Computed values

1. Cu3Sn(001) grown on beryllium carbide (111), coincidence cell 2: r2SCAN+rVV10 (remark: this method failed a lab check: work of separation) work of separation per unit area 0.712 J/m^2
2. platinum(111) grown on copper dialuminide (110): r2SCAN+rVV10 work of separation per unit area 5.05 J/m^2, shortest interatomic distance across the interface 2.45 Å, Φ(Pt) − Φ(CuAl2) 1.32 eV
3. calcium fluoride (110) grown on yttrium orthoferrite (100): r2SCAN+rVV10 work of separation per unit area 1.24 J/m^2, shortest interatomic distance across the interface 2.18 Å, interface dipole Δ -0.804 eV
4. hexagonal lanthanum(0001) grown on AuSn4(001): r2SCAN+rVV10 work of separation per unit area 2.19 J/m^2, shortest interatomic distance across the interface 3.05 Å, Φ(La) − Φ(AuSn4) -0.986 eV
5. niobium diselenide (0001) grown on titanium monosilicide (110): r2SCAN+rVV10 work of separation per unit area 1.11 J/m^2, shortest interatomic distance across the interface 2.44 Å, Φ(NbSe2) − Φ(TiSi) 1.64 eV
6. CuMnAs(100) grown on Cu3AsS4(010): r2SCAN+rVV10 (remark: this method failed a lab check: work of separation) work of separation per unit area 1.73 J/m^2
7. AuSn4(010) grown on trigonal lanthanum oxide (0001), coincidence cell 2: r2SCAN+rVV10 (remark: this method failed a lab check: work of separation) work of separation per unit area 0.567 J/m^2
8. molybdenum(110) grown on cubic zinc sulfide (110): r2SCAN+rVV10 (remark: this method failed a lab check: work of separation) work of separation per unit area 2.19 J/m^2
9. SrNbO3(100) grown on gallium arsenide (110): r2SCAN+rVV10 (remark: this method failed a lab check: work of separation) work of separation per unit area 1.25 J/m^2
10. Pm-3n Nb3Pt(100) on Pmc21 AlGaN2(010) [wurtzite (10-10)]: r2SCAN+rVV10 (remark: this method failed a lab check: work of separation) work of separation per unit area 3.96 J/m^2
11. monoclinic HZO(001) [ferroelectric hafnia (100)] grown on ferroelectric orthorhombic zirconia(100): r2SCAN+rVV10 work of separation per unit area 3.72 J/m^2, shortest interatomic distance across the interface 2.14 Å, interface dipole Δ 0.163 eV
12. yttrium orthoaluminate (001) grown on scandium aluminate (001), coincidence cell 2: r2SCAN+rVV10 work of separation per unit area 4.01 J/m^2, shortest interatomic distance across the interface 1.87 Å, interface dipole Δ -0.423 eV
13. calcium sulfide (100) grown on cesium dichloroiodide (12-32), coincidence cell 2: r2SCAN+rVV10 work of separation per unit area 0.196 J/m^2, shortest interatomic distance across the interface 2.86 Å, interface dipole Δ 0.831 eV
14. LaPt2(111) grown on barium selenide (100): r2SCAN+rVV10 (remark: this method failed a lab check: work of separation) work of separation per unit area 1.16 J/m^2
15. c-BN(110) grown on cubic carbon(110): r2SCAN+rVV10 work of separation per unit area 7.77 J/m^2, shortest interatomic distance across the interface 1.52 Å
16. tin diselenide (0001) grown on magnesium bromide (0001), coincidence cell 2: r2SCAN+rVV10 work of separation per unit area 0.187 J/m^2, shortest interatomic distance across the interface 3.60 Å, interface dipole Δ 0.0678 eV